First-principles data

I-transfer step from adsorbed IrI3 to the Ir(111) surface, IrI3* → IrI2* + I* by rev-vdW-DF2 → r(Ir···I) of the scissile bond in the transition structure 3.22 Å, abs(ν_imag) at the TS, rigid slab 20 1/cm, Q_ads^TS (Bader, net) 0.02 e, ZPVE correction to the forward barrier height -0.01 eV